## O-vacancy defect near the interface of an amorphous La2O3 film on amorphous HfO2, distance to interface 1 = 1.2 Å, in a-La2O3, neighbors 1 × Hf, 3 × La, EF − E_VBM(a-La2O3) = 0, μ from the O2 molecule
r2SCAN results
remark: one site in one model; includes a wider rearrangement of the stack; not converged with the cell's size; a lower structure may be missing; not checked against measurements
formation energy, charge state +2: 1.18 eV

## a-InGaZnO4 functionalized with OH at 6.9 groups/nm², C atom (in C8H25N4Zr; bonded to 3 H and N; one of 8 alike) of reacted Zr(NMe2)4 (turned into C8H25N4Zr (with H from the slab, on Ga and O)), coverage 0.86 × 10¹⁴ cm⁻²
PBEsol ΔSCF on r²SCAN+rVV10 geometries results
remark: not checked against measurements; one small patch, and a learned potential made the glass; the surface is metastable, as it has a lower form; other products may be lower
C 1s core-level binding-energy shift relative to C bonded to 3 H and N in gaseous Zr(NMe2)4, averaged over 8 such atoms: -0.61 eV

## HfB2 (space group P6/mmm), interstitial Mn
PBEsol on r²SCAN geometries results
remark: not checked against measurements; may not be converged with the cell's size; it pushes an atom of B off its site
Mn defect formation energy (reference: elemental bulk Mn): 8.67 eV

## OH/H-terminated Ge(100)-(2×1), one of each per dimer, with all OH groups on the same side of the dimer row, reaction O-H* + ZnEt2 → O-ZnEt* + C2H6 (first ligand exchange), cell cross-section 1.28 nm² parallel to the surface
transition-state theory on ωB97M-V//r²SCAN+rVV10 results
remark: r2SCAN+rVV10 missed its lab check on barriers
log10 of the rate constant in s⁻¹ from the adsorbed state at 100 °C: 1.6
log10 of the rate constant in s⁻¹ from the adsorbed state at 200 °C: 3.8
log10 of the rate constant in s⁻¹ from the adsorbed state at 300 °C: 5.2
log10 of the rate constant in s⁻¹ from the adsorbed state at 400 °C: 6.3

## CoSi (space group P213), He migration by the interstitial mechanism
RPBE + harmonic transition-state theory on rescaled r²SCAN geometries and vibrations results
remark: not checked against measurements; most of the impurity would be trapped at vacancies, so a measured diffusivity would be lower
log₁₀[D(100 °C)/(m² s⁻¹)]: -9.9
log₁₀[D(400 °C)/(m² s⁻¹)]: -8.7
log₁₀[D(800 °C)/(m² s⁻¹)]: -8.2
Arrhenius activation energy Ea of diffusion at 400 °C: 0.20 eV
log10 D0 (D0 in m²/s, T = 400 °C): -7.2

## substitutional Ga_Si near the interface of Si4O5N2 with an Si(001) substrate, at a depth of 1.6 Å in amorphous Si4O5N2 from interface 2, with 1 N and 3 O nearest neighbors
TASK results
remark: one site in one model; shallow levels aren't counted
q for all EF within the Si band gap: -1 e

## rearranged form of amorphous Al2O3 with F, one impact of a neutral 35 eV Ar atom, incident along the normal, aimed at a point 0.1 Å from the highest Al atom, on a line that passes 0.84 Å from F 1.3 Å above the top and 0.10 Å from Al at the top, slab at 0 K, depths below the host's highest atom, negative above it
r²SCAN molecular dynamics results
remark: one trajectory, not a mean; a learned potential made the glass
projectile depth after 31.2 fs: -1.34 Å
projectile depth after 46.4 fs: -1.07 Å
projectile depth after 66.8 fs: -1.16 Å
projectile depth after 93.5 fs: -1.51 Å
projectile depth after 118.8 fs: -1.98 Å
projectile depth after 142.5 fs: -2.43 Å

## wurtzite AlN co-doped with In (8.33% of cation sites) and Gd (8.33% of cation sites), zero stress, one Al40In4Gd4N48 SQS supercell, best unconstrained minimum-energy path found for switching 48 f.u.
LDA results
remark: not checked against measurements
energy barrier for polarization reversal: 86.0 meV per formula unit

## magnesium at the coincidence-lattice interface of ruthenium (0001) with the titanium-terminated (111) face of TiN, one solute per 1.01 nm² of interface, lattice-matched at 16:13 surface cells with a 13.9° twist, mismatch strain of 0.3% and 0.3% taken up by TiN
r2SCAN results
remark: this method missed its lab check; an idealized interface, with no sites tried inside the TiN; the conductor would break within itself first
change in ideal work of separation per segregant atom, Rice-Wang thermodynamic model, segregant on the Ru fracture surface (negative if embrittling): -1.40 eV
change in ideal work of separation per area, solute remaining on the Ru surface: -0.22 J/m²

## bilayer of H-WSeTe (Se-W-Te from the bottom) on H-WSeTe (Te-W-Se from the bottom) sliding from AbA BcB to AbA CaC stacking, stacking notation starts at the bottom, capitals mark anions
r²SCAN+rVV10 results
remark: this method missed its lab check
shear domain wall width (Frenkel-Kontorova model): 4.09 nm

## single Ag adatom at a type-A step edge (square microfacet) of Pt(111)
transition-state theory on RPBE with PBEsol's prefactor results
remark: the same calculation in r2SCAN+rVV10 missed its lab check on barriers; only a scale, as the barrier is under 3 kT
intralayer hop rate per path on the terrace, 100 °C: 7.8e+10 s⁻¹
intralayer hop rate per path on the terrace, 250 °C: 1.8e+11 s⁻¹
intralayer hop rate per path on the terrace, 400 °C: 2.9e+11 s⁻¹

## protonolysis reaction TiI4(g) + CH3SH(g) → Ti(CH3S)I3(g) + HI(g)
r²SCAN-D4//ωB97X-D3(BJ) results
remark: the same calculation in ωB97M-V missed its lab check on activation energies
enthalpy of the singlet transition state relative to the separated reactants at 298 K: 61.3 kJ mol⁻¹